{"compound": "In3IrLa4", "space_group": "P4/mmm", "method": "r2SCAN", "plasma frequency [eV]": 3.55, "rms Fermi velocity [×10⁵ m/s]": 4.23, "resistivity times mean free path [×10⁻¹⁶ Ω m²]": 18.5, "lowest plasma frequency [eV]": 2.39, "highest plasma frequency [eV]": 4.01, "resistivity times mean free path along best axis [×10⁻¹⁶ Ω m²]": 14.8}
{"compound": "AlScB4", "space_group": "Cmmm", "method": "r2SCAN", "plasma frequency [eV]": 4.32, "rms Fermi velocity [×10⁵ m/s]": 6.93, "resistivity times mean free path [×10⁻¹⁶ Ω m²]": 19.6, "lowest plasma frequency [eV]": 3.33, "highest plasma frequency [eV]": 5.82, "resistivity times mean free path along best axis [×10⁻¹⁶ Ω m²]": 11.4}
{"compound": "Zr5TaN6", "space_group": "C2/m", "method": "r2SCAN", "plasma frequency [eV]": 8.01, "rms Fermi velocity [×10⁵ m/s]": 9.19, "resistivity times mean free path [×10⁻¹⁶ Ω m²]": 7.30, "lowest plasma frequency [eV]": 7.91, "highest plasma frequency [eV]": 8.14, "resistivity times mean free path along best axis [×10⁻¹⁶ Ω m²]": 7.03}
{"compound": "Zn2La3Si4", "space_group": "C2/m", "method": "r2SCAN", "plasma frequency [eV]": 3.05, "rms Fermi velocity [×10⁵ m/s]": 4.86, "resistivity times mean free path [×10⁻¹⁶ Ω m²]": 26.9, "lowest plasma frequency [eV]": 2.51, "highest plasma frequency [eV]": 3.36, "resistivity times mean free path along best axis [×10⁻¹⁶ Ω m²]": 23.6}